r2SCAN meta-GGA run on Pb3Sn2Se2S3 in C2/m finished: volume = 27.0 Å³/atom
DFT (PBE) run on N1 Ta1 Zr1(100) in No. 129, 6.2 Å film finished: density of states within about 0.2 eV of the Fermi energy = 1.018 states/eV per atom
r2SCAN meta-GGA run on Cr1 Cu1 Se2(11-20) in No. 160, 5.5 Å film finished: WF = 5.18 eV
SevenNet-l3i5+D3(BJ) (machine-learned potential) run on HfSn2SSe5 in Cm, sheet, 1 layer finished: cleaving energy = 0.37 J m⁻²
SevenNet-l3i5 (machine-learned potential) run on Al1 Cu1 in No. 12, neutral Al on the Cu site, 36-atom cell, Al-rich finished: ΔE_f = -0.51 eV
optB88-vdW run on cubic ZrN(110), 11.4 Å film finished: density of states within about 0.2 eV of the Fermi energy = 0.429 states/eV per atom
PBE0 run on O4 Sb1 Sc1 in No. 82 finished: calculated maximum bandgap in the neighbourhood of the Fermi energy = 6.197 eV, calculated energy separation between the highest filled and lowest empty states = 6.197 eV
DFT (PBE) run on Ge2 W1(001) in No. 139, 16.6 Å film finished: density of states within about 0.2 eV of the Fermi energy = 0.651 states/eV per atom